| formula | system | method | remark | adsorption energy, defined as E(adsorbate/surface) − E(surface) − E(free adsorbate) [eV] |
|---|---|---|---|---|
| EtOH adsorbed on GaN(10-10), with one NH2 on each top Ga and one H on each top N | coverage 1.01 per nm², intact | RPBE-D3//r2SCAN+rVV10 | not checked against measurements | -0.63 |